| Formula | System | Functional | Remark | Ti 2p3/2 core-level shift with respect to the substrate line [eV] |
|---|---|---|---|---|
| clean TiN(100) | surface Ti atom (bonded to 5 N, and to F of the adsorbate; 0.1 Å above the adsorbate-free surface's top heavy atom; one of 2 alike) beside reacted octafluorocyclobutane (split into C4F6 (on Ti) and 2 × F (on Ti)), adsorbate coverage of 0.86 per nm² | RPBE ΔSCF on r²SCAN+rVV10 geometries | its lab check passed, but had no case like this; other products may be lower | 0.74 |